Simulation summary

According to PBEsol, the (010) surface of Pb3SnS4 (P21/m) (10.3 Å film) has an ionization potential of 4.34 eV. According to PET-OMat-S (machine-learned potential), intermetallic PdAl2 (Fm-3m) has a volume of 17.5 Å³/atom. According to rev-vdW-DF2, the (100) surface of Mg2ZnN2 (C2/m) (9.3 Å film) has an electron affinity of 3.80 eV. According to PBEsol, monoclinic Pt3Si has a density of states within about 0.2 eV of the Fermi level of 0.216 states/eV per atom. At the BLYP level, the zirconium nickel germanide ZrNi3Ge2 (P6_3/mmc) shows a density of states within about 0.4 eV of the Fermi level of 0.641 states/eV per atom. According to r2SCAN, a neutral Mg vacancy in Mg2Cd2HgTe5 (C2) (30-atom cell, from the pure elements) has a formation energy of 4.01 eV. According to vdW-DF, Ni on the Au site (NiAu) in intermetallic Au2Ag7 (P-31m) (16.7% Ni substitution) (remark: doubtful) has a density of states within about 0.4 eV of the Fermi level of 0.298 states/eV per atom. At the BEEF-vdW level, the (100) face of MgZn4S4Se (Imm2) (t_film = 5.8 Å) (remark: doubtful: it includes the strain energy of another functional's geometry) shows a surface energy of 0.52 J/m2. According to PET-OMAD-S (machine-learned potential), intermetallic Pt6SnPb (P4/mmm) has a volume of 16.5 Å³/atom. At the r2SCAN level, the strontium indium phosphide SrIn2P2 (R-3m) shows a formation energy of -0.78 eV/atom. According to PBEsol, SrLaAgTe3 (P21/m) has an electron effective mass of 0.38 m_e. According to WC, the (110) face of titanium nickel silicide Ti2Ni3Si4 (Cmce) (t_film = 4.7 Å) has a work function of 4.54 eV. According to PBEsol, Ge substituting for As (site 2 of 2) in In3N2As (P3m1) (1 in 6) (remark: doubtful: the moment doesn't fit the electron count, so bands are partly filled on this k-mesh) has a net spin moment of the cell of 0.625 μB and a largest spin moment on one atom of 0.076 μB. According to r2SCAN, Pb on the In site (PbIn) (site 3 of 3) in In6AlPSb6 (P1) (1 in every 12 substituted) (remark: doubtful: the moment doesn't fit the electron count, so bands are partly filled on this k-mesh) has a net spin moment of the cell of 0.667 μB and a largest spin moment on one atom of 0.067 μB. According to r2SCAN, the (101) face of intermetallic Ba3Ca4 (I4/mmm) (t_film = 9.2 Å) has a surface energy of 0.43 J/m2. At the r²SCAN+D3(BJ) level, Bi5SbTe9 (Cm) shows a mean distance from Te to its 3 nearest neighbours of 3.108 Å. At the HSE06 level, intermetallic Co2Pt2Cu (Imm2) shows a magnetic moment of 0.91 μB/atom. At the HSE06 level, W on the Sn site (WSn) in stannite Cu2ZnSnSe4 (1 in every 4 substituted) (remark: doubtful: it includes the strain energy of another functional's geometry) shows a substitution energy of 2.00 eV. At the HSE06 level, Nb substituting for Zr in Hf2ZrIrAu2Al3 (Amm2) (1 in 4) shows a density of states within about 0.4 eV of the Fermi level of 0.384 states/eV per atom. At the r2SCAN level, an ultrathin sheet of tin sulfide SnS2 shows an electron affinity of 5.15 eV. At the AM05 level, the (11-20) face of barium calcium copper silicide BaCaCu2Si2 (P-3m1) (t_film = 6.1 Å) shows a work function of 2.78 eV. According to PET-OMat-S (machine-learned potential), a neutral Sc vacancy (next to 2 Sc, 4 Si and 8 Zn) in Sc2Zn3Si (Fmmm) (36-atom cell, from the pure elements) has a formation energy of 2.43 eV. At the PBEsol level, Ta on the Hf site (TaHf) (next to 6 Fe, 6 Hf and 2 Rh) in intermetallic Hf6Fe5Rh (C2/m) (1 in every 12 substituted) shows a substitution energy of 0.56 eV. According to PBEsol, the (110) face of intermetallic Rh8Co (I4/mmm) (t_film = 11.3 Å) (remark: not the ground state) has a density of states within about 0.2 eV of the Fermi level of 1.569 states/eV per atom, a spin polarisation near the Fermi level of 3.78 % and a largest spin moment on one atom of 1.544 μB. At the HSE06 level, SrInClBr2 (P2_1/m) shows a formation energy of -1.80 eV/atom. At the HSEsol level, the (101) surface of Ag9Cu (P4/mmm) (8.5 Å film) shows a density of states within about 0.2 eV of the Fermi level of 0.249 states/eV per atom. According to MACE-MPA-0 (machine-learned potential), the (001) surface of CoPt (P4/nmm) (21.7 Å film) has a surface energy of 1.47 J/m2. At the r2SCAN level, Sb substituting for Ge (site 1 of 2) in YGe2NbO8 (I-4m2) (1 in 6) shows a substitution energy of 3.10 eV. According to r²SCAN+D3(BJ), As on the S site (AsS) in InHS (P-1) (1 in every 8 substituted) has a lattice constant a of 3.938 Å, a lattice constant b of 3.941 Å, a lattice constant c of 10.12 Å, a mean distance from the doped site to its 3 nearest neighbours of 2.569 Å and a change in volume per atom of 1.487 %. At the r2SCAN level, WOs2Sn (P4/mmm) shows a calculated band gap of 0.00 eV. According to r2SCAN, intermetallic W6Ag (C2/m) has a lattice constant a of 9.490 Å, a lattice constant b of 4.498 Å, a lattice constant c of 5.296 Å, a density of 17.88 g/cm³, a mean distance to the nearest neighbour of 2.708 Å and a β of the conventional cell of 95.88 °. At the r2SCAN level, the (100) face of mercury zinc sulfide Hg2Zn3S5 (Imm2) (t_film = 5.9 Å) shows an electron affinity of 4.12 eV.